{"formula": "C12H11Cl3CoN6", "sg": "P-1", "case": "pressure: 3 GPa", "xc": "rVV10", "magnetization M [μB per atom]": 0.09}
{"formula": "TiVFeCo", "sg": "F-43m", "case": "biaxially strained by +1.6% in the (001) plane", "xc": "TASK", "remark": "doubtful", "magnetization M [μB per atom]": 0.24}
{"formula": "BaOsF6", "sg": "R-3m", "case": "pressure: 10 GPa", "xc": "DFT-PBEsol", "magnetization M [μB per atom]": 0.25}
{"formula": "Ru6Cd5P", "sg": "Immm", "xc": "DFT-PBEsol", "magnetization M [μB per atom]": 0.07}
{"formula": "IrMn7", "sg": "Fm-3m", "case": "[001] axis strained by +1%, remaining dimensions unchanged", "xc": "DFT-r2SCAN", "magnetization M [μB per atom]": 3.50}
{"formula": "K3MoTe4", "sg": "I-43m", "xc": "v2-sregTM", "magnetization M [μB per atom]": 0.12}
{"formula": "VTe2", "sg": "R3m", "case": "at 1.5 GPa", "xc": "rev-vdW-DF2", "magnetization M [μB per atom]": 0.27}
{"formula": "Co9B2Ge4", "sg": "I-42m", "case": "+1.5% uniaxial strain along [001]", "xc": "DFT-r2SCAN", "magnetization M [μB per atom]": 0.46}
{"formula": "Co4Pd3Ni3", "sg": "P3m1", "case": "uniaxial [11-20] strain of +1%", "xc": "BEEF-vdW", "magnetization M [μB per atom]": 0.98}
{"formula": "Cd4MnPd5", "sg": "P4/mmm", "xc": "DFT-PBEsol", "remark": "not the ground state", "magnetization M [μB per atom]": 0.43}
{"formula": "Y2FeAu", "sg": "P4/mmm", "case": "+1.5% biaxial strain parallel to (001), zero out-of-plane strain", "xc": "DFT-r2SCAN", "remark": "doubtful", "magnetization M [μB per atom]": 0.51}
{"formula": "Fe8Co3Pt2Ni3", "sg": "Amm2", "case": "+1.6% biaxial strain parallel to (100), zero out-of-plane strain", "xc": "DFT-PBEsol", "magnetization M [μB per atom]": 1.79}
{"formula": "Ti5Ag3Ga2", "sg": "P3m1", "xc": "DFT-PBEsol", "magnetization M [μB per atom]": 0.06}
{"formula": "Cr6AlSi", "sg": "P4/mmm", "xc": "DFT-r2SCAN", "remark": "doubtful", "magnetization M [μB per atom]": 0.62}
{"formula": "CoNi4Cu3", "sg": "Cmmm", "xc": "HISS", "magnetization M [μB per atom]": 0.73}
{"formula": "HfCr2TiN2", "sg": "Pm", "case": "under +1.5% shear between [100] and [010]", "xc": "DFT-PBEsol", "magnetization M [μB per atom]": 0.16}
{"formula": "MgFePdPt", "sg": "Pmma", "case": "Pmma configuration, 75% heteroatomic pairs", "xc": "DFT-r2SCAN", "magnetization M [μB per atom]": 0.93}
{"formula": "MgTiFe4", "sg": "F-43m", "case": "uniaxial [111] strain of +0.5%", "xc": "SCAN+rVV10", "remark": "doubtful", "magnetization M [μB per atom]": 1.09}
{"formula": "Ti2Nb3Co5", "sg": "P4/mmm", "case": "lattice parameters set to Ti2Nb3Ru5 values", "xc": "DFT-PBEsol", "magnetization M [μB per atom]": 0.62}
{"formula": "FeNbGe2", "sg": "Pmmn", "case": "udud magnetic order", "xc": "rev-vdW-DF2", "magnetization M [μB per atom]": 0.00}
{"formula": "Mo3VS8", "sg": "P-6m2", "xc": "MS-B86bl", "magnetization M [μB per atom]": 0.08}
{"formula": "Fe5Ga", "sg": "C2/m", "case": "spins ferromagnetic", "xc": "HSEsol", "magnetization M [μB per atom]": 2.28}
{"formula": "β-Mn2V2O7", "case": "-2.4% biaxial strain parallel to (001), zero out-of-plane strain", "xc": "r²SCAN+SOC", "magnetization M [μB per atom]": 0.91}
{"formula": "Zn2GeVAs4", "sg": "I-42m", "case": "lattice parameters set to Zn2GeSiAs4 values", "xc": "DFT-r2SCAN", "magnetization M [μB per atom]": 0.13}